formula, space group, case, theory, calculated smallest direct gap [eV]
ordered Mg0.75Hg0.25S, "P-43m, No. 215", +2% biaxial strain in the (110) plane, vdW-DF-cx, 1.898
Cu3TaS2Te2, Cmm2, -, DD-RSH-CAM, 2.645